Simulation summary

* Ti2AsPSe8 (C2/m): HSE06+D3(BJ) (remark: doubtful: it includes the strain energy of another functional's geometry) excess enthalpy over a mechanical mixture of P2/m TiAsSe<sub>4</sub> and P2/m TiPSe<sub>4</sub> 2.134 meV atom⁻¹